DFT results

formula  space group  system  method  remark  binding energy (Al_Hf′ + Sr_Hf^{×} -> (Al_Hf-Sr_Hf)′, > 0 is attractive) [eV]
monoclinic HfO2  P21/c  Al_Hf–Sr_Hf complex  PBE0  the host may rearrange around Al_Hf–Sr_Hf(-1); the host may rearrange around Sr_Hf(0)  1.80